SrPd2Zn2 [I4/mmm] / r2SCAN meta-GGA / C11: 118 GPa / C12: 45.2 GPa / C13: 65.0 GPa / C33: 140 GPa / C44: 28.8 GPa / C66: 26.5 GPa
Zr4IrPd [Cmmm] / r2SCAN meta-GGA / C44: 67.8 GPa / C55: 54.3 GPa / C66: 69.6 GPa
AgBSe2 [P2_1] / r2SCAN+rVV10 / C46: 1.6 GPa
Rb3CuS2 [R-3c] / r2SCAN+rVV10 / C11: 30.1 GPa / C12: 16.4 GPa / C13: 15.2 GPa / C33: 38.7 GPa / C44: 5.9 GPa / C14: 0.2 GPa
FeIr7 [Fm-3m] / r2SCAN meta-GGA / C11: 560 GPa / C12: 238 GPa / C44: 252 GPa
CaYCuTe2S [Cmcm] / r2SCAN meta-GGA / C44: 25.2 GPa / C55: 24.8 GPa / C66: 36.4 GPa
Sr4Ca3Zn2 [C2/m] / r2SCAN meta-GGA / C46: -3.1 GPa
Sr2GaSnS5 [Cmc2_1] / r2SCAN meta-GGA / C44: 20.3 GPa / C55: 37.4 GPa / C66: 31.1 GPa
SrZnSn(PO4)2 [P-1] / r2SCAN meta-GGA / C45: 4.5 GPa / C46: -3.0 GPa / C56: -8.7 GPa
MgGaF5 [Immm] / r2SCAN meta-GGA / C11: 244 GPa / C12: 51.0 GPa / C13: 26.9 GPa / C22: 167 GPa / C23: 23.3 GPa / C33: 333 GPa
Cs3PtP2 [C2/c] / r2SCAN+rVV10 (remark: elastically unstable) / C44: 9.8 GPa / C55: 20.8 GPa / C66: -3.1 GPa / C15: 19.7 GPa / C25: -7.5 GPa / C35: 5.2 GPa
LiIrF6 [R-3] / r2SCAN meta-GGA / C11: 37.3 GPa / C12: 2.2 GPa / C13: 16.8 GPa / C33: 60.3 GPa / C44: 20.8 GPa / C14: -6.4 GPa
Y8Se3S4 [C2/m] / r2SCAN meta-GGA / C46: -1.9 GPa
Zr2CrPd9 [P4/mmm] / r2SCAN meta-GGA / C11: 255 GPa / C12: 135 GPa / C13: 135 GPa / C33: 248 GPa / C44: 98.6 GPa / C66: 98.5 GPa
Y3FeZn [C2/m] / r2SCAN meta-GGA / C11: 84.2 GPa / C12: 37.1 GPa / C13: 32.5 GPa / C22: 74.7 GPa / C23: 40.2 GPa / C33: 86.3 GPa
Co2O3 [Pbcn] / r2SCAN+U / C44: 222 GPa / C55: 149 GPa / C66: 165 GPa
Sr2Fe2As2N [C2/m] / r2SCAN meta-GGA / C46: 4.4 GPa
Dy2CoSi2 [C2/m] / r2SCAN meta-GGA / C46: 1.9 GPa
Sr5Si6 [Cmmm] / r2SCAN meta-GGA / C11: 104 GPa / C12: 26.0 GPa / C13: 28.8 GPa / C22: 93.8 GPa / C23: 26.3 GPa / C33: 91.1 GPa
SrSnO3 (strontium stannate) [Imma] / r2SCAN meta-GGA / C11: 285 GPa / C12: 84.6 GPa / C13: 104 GPa / C22: 279 GPa / C23: 106 GPa / C33: 309 GPa
MgGa4O7 [C2/c] / r2SCAN meta-GGA / C46: 15.1 GPa
Ag2VF8 [C2/m] / r2SCAN+rVV10 / C46: 1.7 GPa
K3Ta3Si2O13 [P-62m] / r2SCAN meta-GGA / C11: 269 GPa / C12: 106 GPa / C13: 19.5 GPa / C33: 241 GPa / C44: 65.2 GPa
LaAlSn2 [P4/mmm] / r2SCAN meta-GGA / C11: 96.2 GPa / C12: 38.5 GPa / C13: 46.5 GPa / C33: 90.6 GPa / C44: 41.4 GPa / C66: 40.3 GPa